First-principles data

β-Si3N4(0001) surface with 6.0 NH2 and 6.0 NH groups per nm², N atom (in C4H15HfN4; bonded to H, N and Hf; accepting an H bond from N) of the adsorbed product of the step N-Hf(NMe2)3* + N2H4 → N-Hf(NMe2)2(NHNH2)* + HNMe2 (earlier: Hf(NMe2)4 binds at N-H and loses NMe2 as HNMe2), surface coverage 0.67 nm⁻² by HSE06 ΔSCF on r²SCAN+rVV10 geometries (remark: its lab check passed, but had no case like this; the product may have lower forms) → N 1s binding energy (referenced to the vacuum level of the adsorbate-free surface, calibrated to one measured line) 402.03 eV, N 1s binding energy shift relative to the substrate peak 1.60 eV
α-quartz SiO2(0001) surface at a geminal hydroxyl coverage of 9.7 nm⁻², N atom (in C8H26N4Sn; bonded to H, 2 C and Sn) of reacted Sn(NMe2)4 (turned into C8H26N4Sn (with H2 from the slab, on O)), surface coverage 0.70 nm⁻² by HSE06 ΔSCF on r²SCAN+rVV10 geometries (remark: its lab check passed, but had no case like this; other products may be lower) → N 1s binding energy (referenced to the vacuum level of the adsorbate-free surface, calibrated to one measured line) 406.35 eV
amorphous InGaZnO4 with 6.9 OH groups/nm², N atom (in C10H31N5Ta; bonded to 2 C and Ta; one of 3 alike) of reacted Ta(NMe2)5 (turned into C10H31N5Ta (with H from the slab, on Ga and O)), surface coverage 0.86 nm⁻² by r²SCAN ΔSCF on r²SCAN+rVV10 geometries (remark: its lab check passed, but had no case like this; one small patch, and a learned potential made the glass; the surface is metastable, as it has a lower form; other products may be lower) → N 1s binding energy (referenced to the vacuum level of the adsorbate-free surface, calibrated to one measured line) 402.95 eV
bare AlN(10-10) surface, surface N atom (bonded to 3 Al, and to Ga of the adsorbate; 0.1 Å above the adsorbate-free surface's top heavy atom) beside intact adsorbed GaMe3, surface coverage 1.08 nm⁻² by HSE06 ΔSCF on r²SCAN+rVV10 geometries (remark: its lab check passed, but had no case like this; partly dissociated, with a bond stretched by over 18%; at best metastable, as a reacted form is lower) → N 1s binding energy (referenced to the vacuum level of the adsorbate-free surface, calibrated to one measured line) 401.59 eV, N 1s binding energy shift relative to the substrate peak 0.47 eV